DFT results

With r2SCAN+rVV10, we obtain for CaYBi in I4/mmm a L* of 67, a CIELAB a* of -3, a b* coordinate in CIELAB colour space of -6 and a chroma C* of 7.

With r²SCAN, we obtain for Zr2NiSi in P21/m a main component V_zz of the EFG tensor at Ni of 0.57 ×10²¹ V/m², an asymmetry parameter η of the Ni EFG tensor of 0.89, a magnitude of C_Q(Ni) of 2.24 MHz, a highest nuclear quadrupole resonance frequency of nickel of 1.26 MHz, a main component V_zz of the EFG tensor at Si of -0.63 ×10²¹ V/m² and an asymmetry parameter η of the Si EFG tensor of 0.36.

Calculations on La2Pd4AlGe3 in P-4m2 with r²SCAN yield a density of states at the Fermi energy of 0.57 per eV per atom.

With r²SCAN, we obtain for BaZn2SbAs in P4/nmm a C11 of 83.4 GPa, a C12 of 57.7 GPa, a C13 of 27.8 GPa, a C33 of 93.1 GPa, a C44 of 32.8 GPa and a C66 of 16.1 GPa.